Calculations on melt-quenched amorphous Zr-Si-O (cation ratio Zr:Si = 73:27) with r2SCAN+rVV10 (remark: a learned potential made the glass; this method failed its lab check; its conductivities tend to be low) yield a κ at room temperature in the Allen-Feldman model of 0.921 W/(m·K) and a heat diffusivity at room temperature of 0.392 mm²/s.

With r2SCAN with HSE06's shift, we obtain for melt-quenched amorphous Se-Ge-As (34 at.% Ge and 30 at.% As, balance Se) (remark: a learned potential made the glass; this method failed a lab check: Tauc gap, between like materials) a computed optical gap E_opt from Tauc extrapolation of 0.947 eV.

With r2SCAN+rVV10, we obtain for melt-quenched amorphous indium zinc aluminum oxide (In0.81Zn0.12Al0.07O1.44) (remark: a learned potential made the glass; this method failed its lab check; its conductivities tend to be low) a κ at room temperature in the Allen-Feldman model of 0.783 W/(m·K) and a heat diffusivity at room temperature of 0.312 mm²/s.

Calculations on amorphous Sb2S3 with r2SCAN+rVV10 (remark: a learned potential made the glass; this method failed its lab check; its conductivities tend to be low) yield an Allen-Feldman thermal conductivity at 100 K of 0.169 W/(m·K), an Allen-Feldman thermal conductivity at 150 K of 0.195 W/(m·K), an Allen-Feldman thermal conductivity at 200 K of 0.209 W/(m·K), an Allen-Feldman thermal conductivity at 250 K of 0.216 W/(m·K), an Allen-Feldman thermal conductivity at 400 K of 0.226 W/(m·K) and an Allen-Feldman thermal conductivity at 500 K of 0.228 W/(m·K).

With r²SCAN, we obtain for a-Ti-Zr-B-Ir (18 at.% Zr, 16 at.% B and 11 at.% Ir, balance Ti) (remark: a learned potential made the glass) a density (d) of 6.767 g/cm³, a mean coordination number (MCN) of 11.997, an average nearest-neighbor bond length of 2.829 Å and a per-atom formation energy of -0.306 eV/atom.

Calculations on melt-quenched amorphous tantalum yttrium oxide (Ta0.89Y0.11O2.39) with r2SCAN+rVV10 (remark: a learned potential made the glass) yield a minimum thermal conductivity κ_min at room temperature from the Cahill model of 0.74 W/(m·K), a Cahill-Pohl minimum thermal conductivity at high temperature of 0.80 W/(m·K), a longitudinal acoustic (LA) sound velocity v_LA of 4.04 km s⁻¹ and a transverse sound velocity of 2.13 km s⁻¹.

With r2SCAN+rVV10, we obtain for melt-quenched amorphous silicon lanthanum boron oxide (La/(Si+La+B) = 0.3, B/(Si+La+B) = 0.05) (remark: a learned potential made the glass) a high-frequency dielectric constant of 2.84 and a static dielectric constant of 9.52.

Calculations on melt-quenched amorphous zinc gallium silicon oxide (Ga/(Zn+Ga+Si) = 0.22, Si/(Zn+Ga+Si) = 0.15) with r2SCAN+rVV10 (remark: a learned potential made the glass; this method failed its lab check; its conductivities tend to be low) yield an Allen-Feldman thermal conductivity at 600 K of 0.788 W/(m·K).

With r2SCAN+rVV10, we obtain for melt-quenched amorphous SiAlON (19.6 at.% Si, 17.4 at.% Al, 58.6 at.% O and 4.4 at.% N) (remark: a learned potential made the glass) a site-averaged Al Born charge of 2.75 e, a site-averaged N Born charge of -2.01 e, a site-averaged O Born charge of -1.72 e and a site-averaged Si Born charge of 3.17 e.

With r2SCAN+rVV10, we obtain for melt-quenched amorphous Si0.69N0.31:H (16 at.% H, mass density 2.060 g cm⁻³) (remark: a learned potential made the glass) a Young's modulus E of 92.950 GPa, a mean coordination number (MCN) of 3.651, an average nearest-neighbor bond length of 2.056 Å, a per-atom formation energy of -0.315 eV/atom and a pressure P of -2.120 GPa.

Calculations on amorphous C45N26Si21H8 at 2.887 g/cm³ with r2SCAN+rVV10 (remark: a learned potential made the glass; the alloy has partly unmixed; this method failed its lab check; its conductivities tend to be low) yield an Allen-Feldman thermal conductivity at 100 K of 0.474 W/(m·K), an Allen-Feldman thermal conductivity at 150 K of 0.805 W/(m·K), an Allen-Feldman thermal conductivity at 200 K of 1.08 W/(m·K), an Allen-Feldman thermal conductivity at 250 K of 1.30 W/(m·K), an Allen-Feldman thermal conductivity at 400 K of 1.71 W/(m·K) and an Allen-Feldman thermal conductivity at 500 K of 1.85 W/(m·K).

Calculations on melt-quenched amorphous tantalum zirconium titanium germanium oxide (Zr/(Ta+Zr+Ti+Ge) = 0.26, Ti/(Ta+Zr+Ti+Ge) = 0.16, Ge/(Ta+Zr+Ti+Ge) = 0.05) with r²SCAN (remark: a learned potential made the glass) yield a static dielectric constant of 19.617.